Computed values

According to DFT (r2SCAN), La2In (P-6m2) (remark: has imaginary modes) has a most imaginary phonon frequency of -15 cm-1 and a highest phonon frequency of 133 cm-1.